Computed values

## cubic CsPbBr$_3$, uniaxially strained by +2% along [110], zero transverse strain
CHGNet 0.3.0 (machine-learned potential) results
energy relative to the unstrained cell: 1.097 meV/atom
uniaxial stress, positive in tension: 0.389 GPa